First-principles data

PBE0-D3(BJ)//ωB97X-D3(BJ) run on reaction of SiH2Cl2 with H2O2 to form SiH2ClOOH and HCl in the gas phase finished: enthalpy change of the reaction at 298 K = 6.2 kJ/mol
r²SCAN-D4//ωB97X-D3(BJ) run on the gas-phase abstraction TaI5 + SiCl3 → TaI4 + SiCl3I (remark: the same calculation in ωB97M-V missed its lab check on transition metals' reaction enthalpies; strong spin-orbit coupling is left out) finished: enthalpy change of the reaction at 298 K = -108.7 kJ/mol
PBE0-D3(BJ) run on gas-phase reaction tmeda → 2 CH3N(CH2)CH3, tmeda: tetramethylethylenediamine (remark: not checked against measurements) finished: reaction enthalpy ΔrH at T = 298 K = 279.8 kJ/mol, ΔS_rxn (298 K, 1 bar) = 212 J/(mol K)
PBE0-D3(BJ)//ωB97X-D3(BJ) run on gas-phase reaction HCl + Si(OSiH3)3 → H + SiCl(OSiH3)3, second reactant: a molecular model of an E′ centre, which is a threefold Si with an unpaired electron; surface modeled: silica (remark: not checked against measurements) finished: enthalpy change of the reaction at 298 K = -67.6 kJ/mol
CCSD(T)//ωB97X-D3(BJ) run on bimolecular gas-phase exchange IrH(CO)4 + Al(CH3)3 → Ir(CH3)(CO)4 + AlH(CH3)2 (remark: not checked against measurements) finished: enthalpy change of the reaction at 298 K = 69.7 kJ/mol
ωB97M-V//PBE0-D3(BJ) run on gas-phase reaction Al(CH2CHCH2)Cl2 → Al(CH2CHCH2)Cl + Cl (remark: not checked against measurements) finished: reaction enthalpy ΔrH at T = 298 K = 490.7 kJ/mol
rev-vdW-DF2//PBE0-D3(BJ) run on gas-phase reaction CH3N(CH3)CH2CHNCH3 → CH3NCHCH2 + N(CH3)2 (remark: not checked against measurements) finished: reaction enthalpy ΔrH at T = 298 K = 263.2 kJ/mol
ωB97M-V//ωB97X-D3(BJ) run on the gas-phase reaction Hf(CH3O)3Cp + Si(NH2)4 → Hf(NHSi(NH2)3)(CH3O)2Cp + CH3OH, second reactant: a molecular model of an amino group; surface modeled: silicon nitride (remark: not checked against measurements; the new group bends back onto the metal, which a surface may not allow) finished: enthalpy change of the reaction at 298 K = 28.5 kJ/mol, Gibbs free energy of the products relative to the reactants at 100 °C and 1 bar = 44.1 kJ/mol, Gibbs free energy of the products relative to the reactants at 200 °C and 1 bar = 47.1 kJ/mol, Gibbs free energy of the products relative to the reactants at 300 °C and 1 bar = 49.8 kJ/mol, Gibbs free energy of the products relative to the reactants at 400 °C and 1 bar = 52.4 kJ/mol
ωB97M(2)//PBE0-D3(BJ) run on the gas-phase reaction Ru(PhEt)(chd) → Ru(chd) + PhEt, PhEt: ethylbenzene, chd: 1,3-cyclohexadiene (remark: not checked against measurements; far from the other functionals) finished: reaction enthalpy ΔrH at T = 298 K = 362.1 kJ/mol
PW6B95-D3(BJ)//ωB97X-D3(BJ) run on formation of MoOCl2 and SiH3Cl from MoOCl3 and SiH3 via gas-phase abstraction (remark: the same calculation in ωB97M-V missed its lab check on transition metals' reaction enthalpies) finished: enthalpy change of the reaction at 298 K = -126.9 kJ/mol
optB88-vdW//PBE0-D3(BJ) run on gas-phase reaction TiBr4 → TiBr3 + Br (remark: not checked against measurements) finished: reaction enthalpy ΔrH at T = 298 K = 348.6 kJ/mol
CCSD(T)//PBE0-D3(BJ) run on gas-phase reaction RuBr3 + SiH4 → RuHBr2 + SiH3Br (remark: not checked against measurements; the program warned about an electronic state) finished: reaction enthalpy ΔHr at T = 298 K = -57.6 kJ/mol
ωB97M-V//ωB97X-D3(BJ) run on gas-phase abstraction reaction of H atoms with Si(OCH3)4 to give Si(OCH2)(OCH3)3 and H2 finished: enthalpy change of the reaction at 298 K = -27.0 kJ/mol, Gibbs free energy of the products relative to the reactants at 100 °C and 1 bar = -39.2 kJ/mol, Gibbs free energy of the products relative to the reactants at 200 °C and 1 bar = -43.0 kJ/mol, Gibbs free energy of the products relative to the reactants at 300 °C and 1 bar = -47.1 kJ/mol, Gibbs free energy of the products relative to the reactants at 400 °C and 1 bar = -51.3 kJ/mol
ωB97M-V//ωB97X-D3(BJ) run on gas-phase abstraction Ru(C2H5)Cp(CO)2 + H → Ru(C2H4)Cp(CO)2 + H2 (remark: this method missed its lab check on transition metals' reaction enthalpies) finished: enthalpy change of the reaction at 298 K = -48.3 kJ/mol, Gibbs free energy of the products relative to the reactants at 100 °C and 1 bar = -59.1 kJ/mol, Gibbs free energy of the products relative to the reactants at 200 °C and 1 bar = -62.3 kJ/mol, Gibbs free energy of the products relative to the reactants at 300 °C and 1 bar = -65.7 kJ/mol, Gibbs free energy of the products relative to the reactants at 400 °C and 1 bar = -69.2 kJ/mol
CCSD(T)//ωB97X-D3(BJ) run on gas-phase reaction Al(CH3CH(CH3)O)(CH3)2 + Si(NH2)4 → Al(CH3CH(CH3)O)(CH3)(NH2) + Si(CH3)(NH2)3, second reactant: a molecular model of an amino group; surface modeled: silicon nitride (remark: not checked against measurements; the pair has a much lower bound form, so the molecule may stay on the site instead) finished: enthalpy change of the reaction at 298 K = -20.5 kJ/mol
PBE0-D3(BJ) run on gas-phase reaction CH3CH2CHCH2 → CH2CHCH2 + CH3 finished: reaction enthalpy ΔrH at T = 298 K = 302.1 kJ/mol, ΔS_rxn (298 K, 1 bar) = 160 J/(mol K)
CCSD(T)//ωB97X-D3(BJ) run on gas-phase ligand exchange SiH3N(CH3)2 + Al(C2H5)3 → SiH3CH2CH3 + Al(N(CH3)2)(C2H5)2 (remark: not checked against measurements) finished: enthalpy change of the reaction at 298 K = -54.8 kJ/mol
ωB97M-V//PBE0-D3(BJ) in PySCF run on gas-phase reaction Al(Me-amd)Cl2 → AlCl2 + Me-amd, Me-amd: N,N'-dimethylacetamidinate (remark: not checked against measurements) finished: reaction enthalpy ΔrH at T = 298 K = 521.5 kJ/mol
PW6B95-D3(BJ)//ωB97X-D3(BJ) run on bimolecular gas-phase exchange BCl3 + AlH(CH3)2 → BHCl2 + Al(CH3)2Cl (remark: not checked against measurements) finished: enthalpy change of the reaction at 298 K = -99.3 kJ/mol
ωB97M-V//PBE0-D3(BJ) run on the gas-phase reaction TiCp(OMe)3 + NH3 → TiCp(NH2)(OMe)2 + MeOH (remark: not checked against measurements) finished: reaction enthalpy ΔHr at T = 298 K = 61.1 kJ/mol, reaction free energy at 298 K and 1 bar = 57 kJ/mol, reaction free energy at 500 K and 1 bar = 52 kJ/mol, reaction free energy at 700 K and 1 bar = 47 kJ/mol
ωB97M-V//PBE0-D3(BJ) run on the gas-phase reaction AlH2(dmap) → AlH(dmap) + H, dmap: 1-dimethylamino-2-propoxide (remark: not checked against measurements) finished: reaction enthalpy ΔrH at T = 298 K = 381.5 kJ/mol
ωB97M-V//ωB97X-D3(BJ) run on gas-phase abstraction Cu(acac)2 + H → Cu(CH3C(O)CHC(CH2)O)(acac) + H2, acac: acetylacetonate (remark: this method missed its lab check on transition metals' reaction enthalpies) finished: enthalpy change of the reaction at 298 K = -35.2 kJ/mol, Gibbs free energy of the products relative to the reactants at 100 °C and 1 bar = -45.8 kJ/mol, Gibbs free energy of the products relative to the reactants at 200 °C and 1 bar = -49.1 kJ/mol, Gibbs free energy of the products relative to the reactants at 300 °C and 1 bar = -52.5 kJ/mol, Gibbs free energy of the products relative to the reactants at 400 °C and 1 bar = -56.1 kJ/mol
ωB97M-V//PBE0-D3(BJ) run on gas-phase reaction BMe3 + HF → BMe2F + CH4 finished: reaction enthalpy ΔHr at T = 298 K = -150.2 kJ/mol, reaction free energy at 298 K and 1 bar = -149 kJ/mol, reaction free energy at 500 K and 1 bar = -148 kJ/mol, reaction free energy at 700 K and 1 bar = -147 kJ/mol
ωB97M-V//ωB97X-D3(BJ) run on bimolecular gas-phase exchange ReF6 + Al(CH3)3 → Re(CH3)F5 + Al(CH3)2F (remark: not checked against measurements; strong spin-orbit coupling is left out) finished: enthalpy change of the reaction at 298 K = -109.0 kJ/mol, Gibbs free energy of the products relative to the reactants at 100 °C and 1 bar = -116.9 kJ/mol, Gibbs free energy of the products relative to the reactants at 200 °C and 1 bar = -118.9 kJ/mol, Gibbs free energy of the products relative to the reactants at 300 °C and 1 bar = -120.9 kJ/mol, Gibbs free energy of the products relative to the reactants at 400 °C and 1 bar = -122.8 kJ/mol